Formula & Space group & System & Functional & Remark & Result \\
\hline
cubic In$_{6}$PtGe$_{2}$O$_{9}$ & Fm$\bar{3}$m, No. 225 & n-type carriers & HSE06 + spin-orbit coupling & - & Seebeck coefficient at 300 K (doping 1e+18 per cm³) -463 μV/K; Seebeck coefficient at 300 K (doping 1e+19 per cm³) -268 μV/K; Seebeck coefficient at 300 K (doping 1e+20 per cm³) -102 μV/K; Seebeck coefficient at 300 K (doping 1e+21 per cm³) -26 μV/K \\
Mg2CdZnS4 & I-42m & electrons & HSE06 + spin-orbit coupling & - & Seebeck coefficient at 300 K (doping 1e+18 per cm³) -308 μV/K; Seebeck coefficient at 300 K (doping 1e+19 per cm³) -131 μV/K; Seebeck coefficient at 300 K (doping 1e+20 per cm³) -35 μV/K \\
tetragonal Bi$_{4}$RuI$_{2}$ & I4/m, No. 87 & holes & r2SCAN + spin-orbit coupling & The undoped crystal's own electrons and holes change the coefficient by 10 μV/K or more up to 10¹⁹ per cm³ at 600 K and up to 10²⁰ at 900 K, and the second set's often at heavier doping and lower temperature too. Those values, of which some even have their sign reversed, hang on the gap, and on giving electrons and holes the same relaxation time. r2SCAN usually makes a gap too narrow. HSE06 gives these bands a gap of 0.83 eV & Seebeck coefficient at 300 K (doping 1e+18 per cm³) 698 μV/K; Seebeck coefficient at 300 K (doping 1e+19 per cm³) 499 μV/K; Seebeck coefficient at 300 K (doping 1e+20 per cm³) 301 μV/K; Seebeck coefficient at 300 K (doping 1e+21 per cm³) 102 μV/K \\
orthorhombic Mg$_{2}$PO$_{4}$Cl & Pna2$_{1}$, No. 33 & n-type carriers & HSE06 + spin-orbit coupling & - & Seebeck coefficient at 300 K (doping 1e+18 per cm³) -383 μV/K; Seebeck coefficient at 300 K (doping 1e+19 per cm³) -194 μV/K; Seebeck coefficient at 300 K (doping 1e+20 per cm³) -59 μV/K \\
monoclinic ZnBa$_{2}$SbP & P2$_{1}$/m, No. 11 & n-type carriers & HSE06 + spin-orbit coupling & - & Seebeck coefficient at 300 K (doping 1e+18 per cm³) -569 μV/K; Seebeck coefficient at 300 K (doping 1e+19 per cm³) -372 μV/K; Seebeck coefficient at 300 K (doping 1e+20 per cm³) -186 μV/K; Seebeck coefficient at 300 K (doping 1e+21 per cm³) -49 μV/K \\
InSe3 & P1 & holes & HSE06 + spin-orbit coupling & - & Seebeck coefficient at 300 K (doping 1e+18 per cm³) 614 μV/K; Seebeck coefficient at 300 K (doping 1e+19 per cm³) 417 μV/K; Seebeck coefficient at 300 K (doping 1e+20 per cm³) 226 μV/K; Seebeck coefficient at 300 K (doping 1e+21 per cm³) 86 μV/K \\
arsenopyrite-type RhP2 & P21/c & holes & r2SCAN + spin-orbit coupling & The undoped crystal's own electrons and holes change the coefficient by 10 μV/K or more up to 10¹⁹ per cm³ at 600 K and up to 10¹⁹ at 900 K, and the second set's often at heavier doping and lower temperature too. Those values hang on the gap, and on giving electrons and holes the same relaxation time. r2SCAN usually makes a gap too narrow. HSE06 gives these bands a gap of 0.81 eV & Seebeck coefficient at 300 K (doping 1e+18 per cm³) 549 μV/K; Seebeck coefficient at 300 K (doping 1e+19 per cm³) 353 μV/K; Seebeck coefficient at 300 K (doping 1e+20 per cm³) 170 μV/K; Seebeck coefficient at 300 K (doping 1e+21 per cm³) 46 μV/K \\
Ca2MgWO6 & P21/c & electrons & r2SCAN + spin-orbit coupling & - & Seebeck coefficient at 300 K (doping 1e+18 per cm³) -591 μV/K; Seebeck coefficient at 300 K (doping 1e+19 per cm³) -395 μV/K; Seebeck coefficient at 300 K (doping 1e+20 per cm³) -216 μV/K; Seebeck coefficient at 300 K (doping 1e+21 per cm³) -118 μV/K \\
trigonal Ho$_{2}$O$_{2}$S (holmium oxysulfide) & P$\bar{3}$m1, No. 164 & holes & hybrid DFT (HSE06) & - & Seebeck coefficient at 300 K (doping 1e+18 per cm³) 616 μV/K; Seebeck coefficient at 300 K (doping 1e+19 per cm³) 418 μV/K; Seebeck coefficient at 300 K (doping 1e+20 per cm³) 224 μV/K; Seebeck coefficient at 300 K (doping 1e+21 per cm³) 58 μV/K \\
rhombohedral MgBi$_{2}$Te$_{4}$ & R$\bar{3}$m, No. 166 & holes & r2SCAN + spin-orbit coupling & The undoped crystal's own electrons and holes change the coefficient by 10 μV/K or more up to 10¹⁹ per cm³ at 600 K and up to 10²⁰ at 900 K, and the second set's often at heavier doping and lower temperature too. Those values, of which some even have their sign reversed, hang on the gap, and on giving electrons and holes the same relaxation time. r2SCAN usually makes a gap too narrow. HSE06 gives these bands a gap of 0.32 eV & Seebeck coefficient at 300 K (doping 1e+18 per cm³) 370 μV/K; Seebeck coefficient at 300 K (doping 1e+19 per cm³) 205 μV/K; Seebeck coefficient at 300 K (doping 1e+20 per cm³) 92 μV/K; Seebeck coefficient at 300 K (doping 1e+21 per cm³) 78 μV/K \\
trigonal Cs$_{3}$Bi$_{2}$Br$_{9}$ (cesium bismuth bromide) & P$\bar{3}$m1, No. 164 & holes & HSE06 + spin-orbit coupling & - & Seebeck coefficient at 300 K (doping 1e+18 per cm³) 594 μV/K; Seebeck coefficient at 300 K (doping 1e+19 per cm³) 396 μV/K; Seebeck coefficient at 300 K (doping 1e+20 per cm³) 198 μV/K; Seebeck coefficient at 300 K (doping 1e+21 per cm³) 37 μV/K \\
tetragonal ErS$_{2}$ & P4/nmm, No. 129 & holes & r2SCAN + spin-orbit coupling & The undoped crystal's own electrons and holes change the coefficient by 10 μV/K or more up to 10²⁰ per cm³ at 300 K, up to 10²¹ at 600 K and up to 10²¹ at 900 K, and the second set's often at heavier doping and lower temperature too. Those values hang on the overlap, and on giving electrons and holes the same relaxation time. r2SCAN can close a real gap & Seebeck coefficient at 300 K (doping 1e+18 per cm³) 1 μV/K; Seebeck coefficient at 300 K (doping 1e+19 per cm³) 1 μV/K; Seebeck coefficient at 300 K (doping 1e+20 per cm³) 1 μV/K; Seebeck coefficient at 300 K (doping 1e+21 per cm³) 0 μV/K \\
orthorhombic CN & Pnnm, No. 58 & n-type carriers & HSE06 + spin-orbit coupling & - & Seebeck coefficient at 300 K (doping 1e+18 per cm³) -625 μV/K; Seebeck coefficient at 300 K (doping 1e+19 per cm³) -427 μV/K; Seebeck coefficient at 300 K (doping 1e+20 per cm³) -231 μV/K; Seebeck coefficient at 300 K (doping 1e+21 per cm³) -67 μV/K \\
Sb3AsTe6 & P21/m & electrons & r2SCAN + spin-orbit coupling & The undoped crystal's own electrons and holes change the coefficient by 10 μV/K or more up to 10¹⁸ per cm³ at 300 K, up to 10¹⁹ at 600 K and up to 10²⁰ at 900 K, and the second set's often at heavier doping and lower temperature too. Those values hang on the gap, and on giving electrons and holes the same relaxation time. r2SCAN usually makes a gap too narrow. HSE06 gives these bands a gap of 0.28 eV & Seebeck coefficient at 300 K (doping 1e+18 per cm³) -195 μV/K; Seebeck coefficient at 300 K (doping 1e+19 per cm³) -160 μV/K; Seebeck coefficient at 300 K (doping 1e+20 per cm³) -53 μV/K; Seebeck coefficient at 300 K (doping 1e+21 per cm³) -18 μV/K \\
Ba6TeSe3S2 & C2/m & holes & r2SCAN + spin-orbit coupling & - & Seebeck coefficient at 300 K (doping 1e+18 per cm³) 472 μV/K; Seebeck coefficient at 300 K (doping 1e+19 per cm³) 277 μV/K; Seebeck coefficient at 300 K (doping 1e+20 per cm³) 104 μV/K; Seebeck coefficient at 300 K (doping 1e+21 per cm³) 36 μV/K \\
monoclinic ordered In$_{0.5}$Ga$_{0.5}$F$_{2}$ & C2/c, No. 15 & holes & r2SCAN + spin-orbit coupling & - & Seebeck coefficient at 300 K (doping 1e+18 per cm³) 558 μV/K; Seebeck coefficient at 300 K (doping 1e+19 per cm³) 361 μV/K; Seebeck coefficient at 300 K (doping 1e+20 per cm³) 176 μV/K; Seebeck coefficient at 300 K (doping 1e+21 per cm³) 36 μV/K \\
monoclinic BiYO$_{3}$ & C2/m, No. 12 & holes & r2SCAN + spin-orbit coupling & - & Seebeck coefficient at 300 K (doping 1e+18 per cm³) 666 μV/K; Seebeck coefficient at 300 K (doping 1e+19 per cm³) 467 μV/K; Seebeck coefficient at 300 K (doping 1e+20 per cm³) 270 μV/K; Seebeck coefficient at 300 K (doping 1e+21 per cm³) 85 μV/K \\
anhydrite III (calcium sulphate) & P6$_{4}$22, No. 181 & n-type carriers & r2SCAN + spin-orbit coupling & - & Seebeck coefficient at 300 K (doping 1e+18 per cm³) -437 μV/K; Seebeck coefficient at 300 K (doping 1e+19 per cm³) -244 μV/K; Seebeck coefficient at 300 K (doping 1e+20 per cm³) -87 μV/K; Seebeck coefficient at 300 K (doping 1e+21 per cm³) -21 μV/K \\
rock-salt sodium hydride & - & n-type carriers & HSE06 + spin-orbit coupling & - & Seebeck coefficient at 300 K (doping 1e+18 per cm³) -545 μV/K; Seebeck coefficient at 300 K (doping 1e+19 per cm³) -348 μV/K; Seebeck coefficient at 300 K (doping 1e+20 per cm³) -164 μV/K; Seebeck coefficient at 300 K (doping 1e+21 per cm³) -45 μV/K \\
orthorhombic TaCaBaN$_{3}$ & Cmcm, No. 63 & holes & HSE06 + spin-orbit coupling & - & Seebeck coefficient at 300 K (doping 1e+18 per cm³) 634 μV/K; Seebeck coefficient at 300 K (doping 1e+19 per cm³) 437 μV/K; Seebeck coefficient at 300 K (doping 1e+20 per cm³) 252 μV/K; Seebeck coefficient at 300 K (doping 1e+21 per cm³) 105 μV/K \\
triclinic C$_{3}$H$_{12}$NNaO$_{8}$P$_{2}$ & P$\bar{1}$, No. 2 & n-type carriers & r2SCAN + spin-orbit coupling & - & Seebeck coefficient at 300 K (doping 1e+18 per cm³) -545 μV/K; Seebeck coefficient at 300 K (doping 1e+19 per cm³) -348 μV/K; Seebeck coefficient at 300 K (doping 1e+20 per cm³) -161 μV/K; Seebeck coefficient at 300 K (doping 1e+21 per cm³) -26 μV/K \\
monoclinic Ag$_{2}$SeO$_{3}$ (silver selenite) & P2$_{1}$/c, No. 14 & holes & r2SCAN + spin-orbit coupling & - & Seebeck coefficient at 300 K (doping 1e+18 per cm³) 744 μV/K; Seebeck coefficient at 300 K (doping 1e+19 per cm³) 546 μV/K; Seebeck coefficient at 300 K (doping 1e+20 per cm³) 348 μV/K; Seebeck coefficient at 300 K (doping 1e+21 per cm³) 156 μV/K \\
orthorhombic MgAl$_{2}$O$_{4}$ (magnesium aluminum oxide) & Cmcm, No. 63 & n-type carriers & HSE06 + spin-orbit coupling & - & Seebeck coefficient at 300 K (doping 1e+18 per cm³) -367 μV/K; Seebeck coefficient at 300 K (doping 1e+19 per cm³) -180 μV/K; Seebeck coefficient at 300 K (doping 1e+20 per cm³) -52 μV/K \\
monoclinic Ba$_{2}$GeP$_{2}$ & P2$_{1}$/c, No. 14 & holes & r2SCAN + spin-orbit coupling & The undoped crystal's own electrons and holes change the coefficient by 10 μV/K or more up to 10¹⁸ per cm³ at 600 K and up to 10¹⁹ at 900 K, and the second set's often at heavier doping and lower temperature too. Those values, of which some even have their sign reversed, hang on the gap, and on giving electrons and holes the same relaxation time. r2SCAN usually makes a gap too narrow. HSE06 gives these bands a gap of 0.94 eV & Seebeck coefficient at 300 K (doping 1e+18 per cm³) 532 μV/K; Seebeck coefficient at 300 K (doping 1e+19 per cm³) 338 μV/K; Seebeck coefficient at 300 K (doping 1e+20 per cm³) 169 μV/K; Seebeck coefficient at 300 K (doping 1e+21 per cm³) 66 μV/K \\
monoclinic MoY$_{2}$O$_{6}$ & - & n-type carriers & r2SCAN + spin-orbit coupling & The electrons are so heavy that they may hop rather than move in bands, which the calculation assumes & Seebeck coefficient at 300 K (doping 1e+18 per cm³) -768 μV/K; Seebeck coefficient at 300 K (doping 1e+19 per cm³) -569 μV/K; Seebeck coefficient at 300 K (doping 1e+20 per cm³) -371 μV/K; Seebeck coefficient at 300 K (doping 1e+21 per cm³) -171 μV/K \\
trigonal ZrSrTeO$_{6}$ & P$\bar{3}$1c, No. 163 & n-type carriers & r2SCAN + spin-orbit coupling & - & Seebeck coefficient at 300 K (doping 1e+18 per cm³) -505 μV/K; Seebeck coefficient at 300 K (doping 1e+19 per cm³) -312 μV/K; Seebeck coefficient at 300 K (doping 1e+20 per cm³) -150 μV/K; Seebeck coefficient at 300 K (doping 1e+21 per cm³) -38 μV/K \\
monoclinic Al$_{2}$GaCu$_{3}$Se$_{6}$ & C2, No. 5 & n-type carriers & HSE06 + spin-orbit coupling & - & Seebeck coefficient at 300 K (doping 1e+18 per cm³) -258 μV/K; Seebeck coefficient at 300 K (doping 1e+19 per cm³) -97 μV/K; Seebeck coefficient at 300 K (doping 1e+20 per cm³) -24 μV/K \\
NaPb2IO6 & P21/c & holes & r2SCAN + spin-orbit coupling & - & Seebeck coefficient at 300 K (doping 1e+18 per cm³) 701 μV/K; Seebeck coefficient at 300 K (doping 1e+19 per cm³) 503 μV/K; Seebeck coefficient at 300 K (doping 1e+20 per cm³) 306 μV/K; Seebeck coefficient at 300 K (doping 1e+21 per cm³) 119 μV/K \\
2H-CuInO2 & P63/mmc & electrons & HSE06 + spin-orbit coupling & - & Seebeck coefficient at 300 K (doping 1e+18 per cm³) -392 μV/K; Seebeck coefficient at 300 K (doping 1e+19 per cm³) -202 μV/K; Seebeck coefficient at 300 K (doping 1e+20 per cm³) -66 μV/K \\
monoclinic Mg$_{7}$Sr$_{6}$H$_{26}$ & C2/m, No. 12 & n-type carriers & HSE06 + spin-orbit coupling & - & Seebeck coefficient at 300 K (doping 1e+18 per cm³) -564 μV/K; Seebeck coefficient at 300 K (doping 1e+19 per cm³) -367 μV/K; Seebeck coefficient at 300 K (doping 1e+20 per cm³) -176 μV/K; Seebeck coefficient at 300 K (doping 1e+21 per cm³) -22 μV/K \\
tetragonal CrAl$_{6}$Sr$_{4}$O$_{16}$ & I$\bar{4}$m2, No. 119 & n-type carriers & HSE06 + spin-orbit coupling & The electrons are so heavy that they may hop rather than move in bands, which the calculation assumes & Seebeck coefficient at 300 K (doping 1e+18 per cm³) -678 μV/K; Seebeck coefficient at 300 K (doping 1e+19 per cm³) -479 μV/K; Seebeck coefficient at 300 K (doping 1e+20 per cm³) -283 μV/K; Seebeck coefficient at 300 K (doping 1e+21 per cm³) -96 μV/K \\
MgSiF6 & R-3 & electrons & HSE06 + spin-orbit coupling & - & Seebeck coefficient at 300 K (doping 1e+18 per cm³) -419 μV/K; Seebeck coefficient at 300 K (doping 1e+19 per cm³) -227 μV/K; Seebeck coefficient at 300 K (doping 1e+20 per cm³) -76 μV/K \\